Compound	Symmetry	Functional	V/N [Å³ per atom]
Ga₂BAs₃	Imm2, No. 44	MACE-MPA-0 (machine-learned potential)	20.3